{"compound": "clean (010) face of orthorhombic NiSi (Pnma, shortest axis b)", "system": "surface Ni atom (bonded to H and 4 Si; 0.1 Å above the adsorbate-free surface's top heavy atom; one of 2 alike) beside reacted SiH(NMe2)3 (split into C6H18N3Si (on Si) and H (on Ni)), coverage 0.89 per nm²", "method": "PBEsol ΔSCF on r2SCAN+rVV10 geometries", "remark": "its lab check passed, but had no case like this; the thin slab distorts; the surface is metastable, as it has a lower form; its calibration, in a metal, may not carry over; other products may be lower", "Ni 2p3/2 binding energy (referenced to the Fermi level, calibrated to one measured line) [eV]": 853.05}
{"compound": "pristine NiAl(110)", "system": "surface Ni atom (bonded to H, 6 Al and 4 Ni, and to Si of the adsorbate; level with the adsorbate-free surface's top heavy atom; one of 2 alike) beside intact adsorbed SiH2(NMe2)2, coverage 1.08 per nm²", "method": "r2SCAN ΔSCF on r2SCAN+rVV10 geometries", "remark": "its lab check passed, but had no case like this", "Ni 2p3/2 binding energy (referenced to the Fermi level, calibrated to one measured line) [eV]": 853.38, "XPS chemical shift of Ni 2p3/2 from the substrate component [eV]": 0.51, "ΔBE_initial(Ni 2p3/2) vs. substrate peak [eV]": 0.51, "final-state (screening) contribution to the Ni 2p3/2 binding energy shift from the substrate line [eV]": 0.00}